{"formula": "AlFe6Ge", "sg": "#187", "case": "spins ferromagnetic", "xc": "optB88-vdW", "remark": "doubtful: it includes the strain energy of another functional's geometry", "energy of formation [eV/atom]": -0.07}
{"formula": "Al3InN2Sb2", "sg": "#35", "xc": "PBEsol", "energy of formation [eV/atom]": -0.33}
{"formula": "SnInAu6", "sg": "#187", "xc": "LDA", "remark": "doubtful: it includes the strain energy of another functional's geometry", "energy of formation [eV/atom]": -0.09}
{"formula": "Al2Ga3As4Sb", "sg": "#8", "xc": "r2SCAN", "energy of formation [eV/atom]": -0.46}